DFT results

r2SCAN+rVV10 predicts that the Ca(110)/Sr3GeO(100) interface has a shortest film–substrate distance of 2.33 Å and an interfacial dipole shift of 1.20 eV.